Calculated properties

r2SCAN predicts that La₄SSb₃(121) (P2/c, #13) has a surface energy of 0.54 J/m2.
G₀W₀@r2SCAN (with r2SCAN's spin-orbit coupling added) predicts that Rb2(SeH)I (P21/m) has a calculated least direct gap by G0W0 with spin-orbit coupling of 5.49 eV and a calculated excess of the least direct gap over the band gap by G0W0 with spin-orbit coupling of 0.00 eV.
r2SCAN, from the Fermi surface gives Ir₂Ru (Immm, #71) a mean plasma frequency of 9.19 eV.
r2SCAN predicts that maricite-type AgMgO₄V has a formation energy of -2.23 eV/atom.